Within PBE+D3, CdAg [P-6m2] is found to have an electronic density of states near the Fermi level (within about 0.2 eV) of 0.306 states/eV per atom and a mean carrier speed at the Fermi energy of 12.46 10⁵ m/s.
Neutral v_{S} in Zr2CS MAX phase (32-atom cell) was studied in LDA, where its electronic density of states near the Fermi level (within about 0.4 eV) equals 0.265 states/eV per atom.